Simulation summary

Compound  Space group  Case  Functional  Specific surface energy [J/m²]
Pt2RhSb(111) surface  P4/mmm  outermost layer Pt2RhSb, subsurface Pt2RhSb  r2SCAN meta-GGA  1.16
In2MgN2(0001) surface  R-3m  outermost layer In, subsurface N  r2SCAN meta-GGA  1.63
AuCsTe(001) surface  Pmma  outermost layer CsTe, subsurface 2 Au  r2SCAN+rVV10  0.18
SrPt2  Fd-3m  (111) surface, ending in half a plane of Pt over Sr  r2SCAN meta-GGA  1.16
DyAlO3  Pnma  (100) surface, ending in 2 O over Dy  r2SCAN meta-GGA  1.76
IrPSb(001) surface  P21/c  outermost layer Sb, subsurface P  r2SCAN meta-GGA  1.36
LaNiBN  P4/nmm  (100) surface, ending in LaNiBN over LaNiBN  r2SCAN meta-GGA  1.65
kusachiite (copper bismuthate)  -  (110) slab, outermost layer half a plane of Bi, subsurface 2 O  r2SCAN meta-GGA  0.63
SrCr2As2  I4/mmm  (101) surface, ending in half a plane of Sr over Cr  r2SCAN meta-GGA  1.17
Mg6Pd(110) surface  Cmcm  outermost layer Mg, subsurface 2 Mg  r2SCAN meta-GGA  0.84
Fe2Si2U(101) surface  I4/mmm  outermost layer half a plane of U, subsurface Fe  r2SCAN meta-GGA  1.98
CuSnTi(10-10) surface  P63mc  outermost layer CuSn, subsurface 2 Ti  r2SCAN meta-GGA  1.43
Ga10La2Ni(001) surface  I4/mmm  outermost layer half a plane of Ga, subsurface Ga and La  r2SCAN meta-GGA  1.26
Ca2VO4  Pbam  (010) surface, ending in CaO over O  r2SCAN+U  1.45
Ag2Zn2F7  Fd-3m  (110) surface, ending in half a plane of AgZn over 2 F  r2SCAN meta-GGA  0.64
RbH2PO2 (rubidium hypophosphite)  Pnma  (100) slab, outermost layer H, subsurface RbPO2  r2SCAN meta-GGA  0.20
CoC8O4F4·4H2O  P-1  (101) surface, ending in H (out of OH) over O (out of OH) and H  r2SCAN+U+rVV10  0.20
Bi2TeO6  Cmce  (131) surface, ending in 2 O over 3 O  r2SCAN meta-GGA  0.86
AlMgO5P(100) surface  P21/c  outermost layer Mg, subsurface O  r2SCAN meta-GGA  1.25
Ni3(O2)4  R-3  (01-12) surface, ending in half a plane of NiO2 over O  r2SCAN meta-GGA  0.72
B2CrTa2(100) surface  P4/mbm  outermost layer half a plane of Cr, subsurface B  r2SCAN meta-GGA  3.96
PtSnY(10-10) surface  P-62m  outermost layer Y, subsurface Pt  r2SCAN meta-GGA  1.36
MoSi2-type Ti2Zn(103) surface  I4/mmm  outermost layer Ti2Zn, subsurface Ti2Zn  r2SCAN meta-GGA  2.03
AuMg5Rh4(101) surface  P4/mmm  outermost layer half a plane of MgAu, subsurface MgRh  r2SCAN meta-GGA  1.76
Hf7TiO16  P-1  (111) surface, ending in 4 O over 4 O and 4 O  r2SCAN meta-GGA  1.19
Co2GdSi2(103) surface  I4/mmm  outermost layer Co, subsurface Si  r2SCAN meta-GGA  1.74
As4Ba3Cu2(100) surface  C2/m  outermost layer half a plane of Ba, subsurface As  r2SCAN+rVV10  0.84
NbTa3Ti(510) surface  C2/m  outermost layer NbTa3Ti, subsurface NbTa3Ti  r2SCAN meta-GGA  2.35
CaCoN(101) surface  P42/mmc  outermost layer half a plane of Co, subsurface Ca  r2SCAN meta-GGA  1.37
HfTaSn  I4/mmm  (001) surface, ending in Hf over Sn  r2SCAN meta-GGA  1.15
Ba4Sn2O  P21/m  (001) surface, ending in 2 Ba over Sn  r2SCAN meta-GGA  0.62
Pd2ScSn2(001) surface  Pmmn  outermost layer half a plane of Sn, subsurface Pd  r2SCAN meta-GGA  1.09